DFT results

When the entrance-channel complex of the gas-phase Mo(CO)₅ + Si(OH)₂(OSiH₃)₂ → MoH(OSi(OH)(OSiH₃)₂)(CO)₅ reaction (singlet; second reactant: a molecular model of a geminal silanol; surface modeled: silica) is calculated with ωB97M-V//ωB97X-D3(BJ) (remark: not checked against measurements), the enthalpy relative to the separated reactants at 298 K is -90.0 kJ/mol.
We ran r2SCAN+rVV10 on CH₄ adsorbate on a bare hexagonal La₂O₃(0001) slab (intact molecule, surface coverage 0.83 nm^-2) and found that its adsorption energy E_ads (negative = exothermic) is -0.21 eV.
We ran ωB97M-V//ωB97X-D3(BJ) on the gas-phase dissociation NbF4Cl⁻ → NbF3Cl + F⁻ (remark: not checked against measurements) and found that its 0 K dissociation energy is 4.17 eV.
We ran HISS on interstitial Ti in wurtzite GaN [P63mc] (net spin 1 μB at charge +3 and 2 μB at charge +2) and found that its mass-weighted atomic displacement between the relaxed +3 and +2 charge states is 7.44 amu^½ Å and its maximum atomic displacement between charge states +3 and +2 is 0.75 angstrom.
When MgZn2-type YRe₂ (geometry optimized at the r²SCAN level) is calculated with DFT (PBEsol), the average Fermi velocity is 4.10 ×10⁵ m/s.
When hydrogen displaced off-center from the silicon lattice site in hexagonal TaSi₂ [P6₂22] is calculated with PBEsol + defect scattering theory (remark: not checked against measurements; another form has nearly the same energy), the orientationally averaged specific residual resistivity (dilute limit) is 34.6 μΩ cm per at.%.
We ran harmonic transition-state theory on rev-vdW-DF2 on the reaction Rh(C2H5)F5* + H* → RhF5* + C2H6* on Al/Rh-terminated RhAl(110) (remark: this method missed its lab check on barriers; the program warned about an electronic state; only an estimate, as no saddle converged; a reactant or product has no intact minimum) and found that its log10(k_rev/s⁻¹) at 300 °C, per site at unit coverages is -14.5.
When N on Ge's site in diamond-cubic Ge [Fd-3m] (at the measured lattice, charge -1) is calculated with r2SCAN meta-GGA (remark: such values missed their lab check; one k-point can split like atoms by about 0.3 eV), the Ge 2p binding-energy shift from the defect-free crystal in the initial-state approximation (average of 3 atoms 4.7 Å from the defect center) is -0.46 eV.
We ran r2SCAN-D4//ωB97X-D3(BJ) on vapor-phase SiH₂ insertion into a bond of SiCl(CH₃)₃ producing CH₃SiH₂SiCl(CH₃)CH₃ (remark: the same calculation in ωB97M-V missed its lab check on activation energies) and found that its enthalpy of the singlet transition state relative to the separated reactants at 298 K is 2.6 kJ/mol.
When D024 TiPt₃ [P6₃/mmc] (geometry optimized at the r²SCAN level) is calculated with HSE06 + Boltzmann transport with a constant mean free path (remark: the same calculation in r2SCAN missed its lab check), the ordinary Hall coefficient for B ∥ a and ωcτ ≪ 1 at 295 K (RH < 0 for electrons) is -9.85 ×10⁻¹⁰ m³/C, the low-field ordinary RH (295 K, H ∥ c) is 81.9 ×10⁻¹⁰ m³/C and the directional mean of the ordinary Hall coefficient for ωcτ ≪ 1 at 295 K (RH < 0 for electrons) is 20.7 ×10⁻¹⁰ m³/C.
When an isolated pair of neutral Re and Hg atoms (lowest electronic state found, relative to the separate atoms) is calculated with scalar-relativistic ωB97M-V (remark: not checked against measurements; lacks spin-orbit coupling, which matters here), the pair interaction energy at an interatomic distance of 2 Å is 5.986 eV, the pair interaction energy at an interatomic distance of 2.2 Å is 2.618 eV, the pair interaction energy at an interatomic distance of 2.4 Å is 1.095 eV, the pair interaction energy at an interatomic distance of 2.6 Å is 0.413 eV and the pair interaction energy at an interatomic distance of 2.8 Å is 0.111 eV.
When the gas-phase addition of HCl to MoO₂Cl₂ to form MoO(OH)Cl₃ is calculated with ωB97X-D3(BJ), the Hirshfeld partial charge on the Mo atom of the first reactant is 0.89 e, the r(H-Cl) for the reacting bond of reactant 2 is 1.28 angstrom and the H–Cl Mayer bond order in the second reactant (reacting bond) is 0.99.
When the gas-phase oxidative addition Ir(C2H4)Cp + CH3OH → IrH(C2H4)(CH3O)Cp is calculated with PW6B95-D3(BJ)//ωB97X-D3(BJ) (remark: the same calculation in ωB97M-V missed its lab check on activation energies), the enthalpy of the singlet transition state relative to the separated reactants at 298 K is -3.1 kJ/mol.
When SiMe2Cl2 adsorbed on Si0.5Ge0.5(100)-(2×1), with one H on each dimer atom (intact molecule, surface coverage 0.82 nm^-2) is calculated with r2SCAN+rVV10 (remark: not checked against measurements; one random arrangement of the alloy), the adsorption energy E_ads (negative = exothermic) is -0.33 eV.
We ran ωB97X-D3(BJ) on gaseous InCl2(NMe2)⁻ (doublet, anion of: dichloro(dimethylamido)indium) and found that its charge on the In atom from Hirshfeld population analysis (HPA) is 0.26 e, its q_Hirshfeld per Cl atom is -0.43 e, its Hirshfeld partial charge of the N(CH3)2 ligand is -0.40 e, its Hirshfeld spin population on the In atom is 0.65, its Hirshfeld spin population on each Cl atom is 0.09 and its dimethylamido ligand spin population from Hirshfeld analysis is 0.18.
We ran optB88-vdW on rev-vdW-DF2 geometries on an ordered monolayer of the phosphonic acid C11H25O4P (R-PO(OH)2 → RPO3H* + H*, R = 11-hydroxyundecyl, H* on a surface anion) on adsorbate-free Cu₂O(111) (3-molecule cell, 4.84 molecules/nm²) (remark: not checked against measurements; a non-stoichiometric surface may be more stable; not every molecule is bonded to the surface; protons moved, so the layer isn't quite the equation's product; includes a rearrangement of the surface) and found that its per-molecule reaction energy ΔEr (from the uncoated surface and gaseous reactant, ΔEr < 0 favorable) is -3.42 eV.
We ran PBEsol on HSE06 geometries on Zr on Hf's site in monoclinic HfO2 [P21/c] (charge -1, spin 1/2, about C1 symmetry, nucleus: Hf with 7 O at 2.04 to 2.26 Å, 3.41 Å from the atom with the most spin) (remark: hardly checked against measurements for such a metal; the orbital term is left out, and may be large; the isotropic part lacks core polarization) and found that its ¹⁷⁷Hf isotropic hyperfine parameter a_iso is 8.31 MHz and its ¹⁷⁷Hf anisotropic hyperfine parameter b (A∥ = a + 2b) is 0.29 MHz.
When substitutional F on the O site in amorphous Ga-Zn-O (Ga:Zn = 1:5) (original O-site coordination: 1 Ga + 3 Zn at 1.82, 1.96, 2.02 and 2.38 Å, respectively) is calculated with DD-PBE0 (remark: a learned potential made the glass; not checked against measurements; one site in one model), the O vacancy filling energy relative to ½F₂ (q = 0 empty, q = +1 filled, EF at the CBM, negative if exothermic) is -3.37 eV and the O vacancy filling energy relative to ½F₂ (q = +2 empty, q = +1 filled, EF at the CBM, negative if exothermic) is -5.77 eV.
When the gas-phase reaction SeH(nPr) → SeH + nPr is calculated with r2SCAN-D4//PBE0-D3(BJ), the bond dissociation enthalpy at 298 K is 243.9 kJ/mol.
We ran HSE06 hybrid DFT on Heusler Rh₂CuSn (geometry optimized at the r²SCAN level) and found that its product of bulk resistivity and electron mean free path, ρ₀λ, for constant mean free path is 13.1 ×10⁻¹⁶ Ω m².
We ran LAK on r2SCAN geometries on a Zn atom (bonded to 4 O; 2.73 Å from the defect) at interstitial H (charge +1; as a hydroxyl; nearest metals Zn at 2.5 Å, Zn at 2.5 Å, Zn at 2.6 Å, Zn at 2.7 Å and Ga at 3.2 Å) in a-InGaZnO (In:Ga:Zn = 1:1:4) (remark: such values missed their lab check; a learned potential made the glass) and found that its ⁶⁷Zn C_Q is -21.1 MHz.
We ran r2SCAN+rVV10//rev-vdW-DF2 on SiCl₃N(CH₃)₂(ads) → N(CH₃)₂(ads) + SiCl₃(ads) on Si-terminated t-WSi₂(112) (remark: the same calculation in rev-vdW-DF2 missed its lab check; only an estimate, as no saddle converged) and found that its Ea from the adsorbed reactant is 1.42 eV and its ETS relative to the gas-phase reactant is 0.34 eV.
We ran r2SCAN-D4//ωB97X-D3(BJ) on the gas-phase dissociative ionization e⁻ + SbCl2(SMe) → SbCl2 + SMe⁺ + 2 e⁻ (remark: not checked against measurements) and found that its thermochemical threshold Eth(0 K) is 11.54 eV.
When the gas-phase dissociation SiCl2(SMe2) → SiCl2 + Me2S is calculated with PBE0-D3(BJ)//ωB97X-D3(BJ) (remark: not checked against measurements), the bond strength (BDE, 0 K) is 0.88 eV.
When gaseous GaClI2 (name: chlorodiiodogallium) is calculated with ωB97X-D3(BJ), the charge on the Ga atom from Hirshfeld population analysis (HPA) is 0.39 e, the charge on the Cl atom from Hirshfeld population analysis (HPA) is -0.19 e and the q_Hirshfeld per I atom is -0.10 e.
We ran r2SCAN with semicore states on an O atom (bonded to 1 Ga and 3 Zn at 1.87 to 2.09 Å) in Ga-Zn-O in the amorphous phase (Ga:Zn at. ratio 1:2) (pristine, quenched model 2) (remark: such values missed their lab check; a learned potential made the glass) and found that its C_Q (e²qQ/h) of ¹⁷O is -3.21 MHz.
When 0.781 at.% P-substituted Ge (Fd-3m, impurity density 3.4×10²⁰ cm⁻³) (periodically repeated neutral dopants, lattice constants fixed at the undoped r2SCAN values, no SOC, L-point conduction band edge) is calculated with TASK on r2SCAN geometries (remark: the same calculation in HSE06 missed its lab check; the sampled k-points may miss some valleys), the absorption-edge upshift ΔE (undoped host + jellium, same electron concentration n) is 0.370 eV, the electron effective mass from the plasma frequency (undoped host in jellium, same n) is 0.149 mₑ and the unscreened plasma energy Ep of the undoped host with an equal conduction-electron density on a uniform positive background is 1.78 eV.
We ran LAK on orthorhombic Y₃Ge₄ [Cmcm] (r²SCAN geometry, a < b < c setting) and found that its ballistic-limit conductance per cross-sectional area, current crossing the (001) plane is 0.280 ×10¹⁵ S/m², its ballistic-limit conductance per cross-sectional area, current crossing the (100) plane is 0.290 ×10¹⁵ S/m², its ballistic-limit conductance per cross-sectional area, current crossing the (010) plane is 0.226 ×10¹⁵ S/m², its ballistic-limit conductance per cross-sectional area, current crossing the (110) plane is 0.284 ×10¹⁵ S/m², its ballistic-limit conductance per cross-sectional area, current crossing the (101) plane is 0.289 ×10¹⁵ S/m² and its ballistic-limit conductance per cross-sectional area, current crossing the (011) plane is 0.233 ×10¹⁵ S/m².
When gaseous Mo(MeCp)(CO)(NO)⁻ (doublet, anion of: carbonyl(methylcyclopentadienyl)(nitrosyl)molybdenum) is calculated with ωB97X-D3(BJ), the charge on the Mo atom from Hirshfeld population analysis (HPA) is 0.27 e, the sum of Hirshfeld atomic charges over the MeCp ligand is -0.42 e, the Hirshfeld charge of the carbonyl ligand is -0.35 e, the Hirshfeld charge on the nitrosyl ligand is -0.50 e, the Hirshfeld spin population on the Mo atom is 0.97 and the Hirshfeld spin on the C₅H₄Me ligand is 0.14.
We ran r2SCAN+rVV10 on the reaction N-H* + Mo(NMe2)4 → N-Mo(NMe2)3* + HNMe2 (Mo(NMe2)4 = tetrakis(dimethylamido)molybdenum) at a full inhibitor layer of acetic acid (bound by AcOH + NH2* → C2H3O2* + NH3; 4.3 per nm²) on amorphous Si₃N₄ with 4.3 NH₂ and 4.3 NH per 100 Å² of surface (slab cell with a surface area of 1.16 nm²) (remark: not checked against measurements; its edge-sharing tetrahedra may be unusually reactive; its electronic state is in doubt; one patch of a glass that a learned potential made; the slab has a lower form) and found that its ΔE, separated reactants → adsorbed products is 0.57 eV and its ΔE, separated reactants → separated products is 0.29 eV.
We ran r2SCAN-D4/SMD//B3LYP-D4 on the aqueous SiF₃-SnH₃ + HF reaction (Si–Sn cleavage, SiGeSn cluster model) (microsolvated by 3 extra waters, 1 mol/L etchant, associative route) (remark: this method missed its lab check) and found that its relative free energy of the product complex (PC) at 25 °C, with the sum of the isolated reactants set to zero is -85.7 kJ/mol.
We ran CCSD(T)//ωB97X-D3(BJ) on the gas-phase dissociation CH2=C=O → CHCO + H (parent molecule: ketene) (remark: not checked against measurements) and found that its bond strength (BDE, 0 K) is 4.51 eV.